{"formula": "reconstructed fluorinated monoclinic HfO2(-111) surface bearing F, after adsorption of 3.1 HF/nm²", "case": "surface unit cell of 1.31 nm²", "xc": "r2SCAN+rVV10", "remark": "a rebuilt layer, which a real surface needn't reach; from a provisional projection", "mean ICOHP of the intact back bonds to F, O before the modification (surface Hf bonded to 1 F of the added atoms) [eV]": -4.10, "mean ICOHP of the intact back bonds to F, O after the modification (surface Hf bonded to 1 F of the added atoms) [eV]": -4.08}